Crystal	Space group	Method	Volume [Å³ per atom]
Ag₈Hf₄AsO₃₂P₇	P1, #1	r²SCANh	14.2
Sn₄PdHg₃Ag₈Se₁₆	Cm, #8	r²SCAN+rVV10	27.2
GeTe₂	I-42d, #122	r²SCAN+rVV10	34.0
Hf₄N₅	I4/m, #87	r²SCAN+rVV10	12.4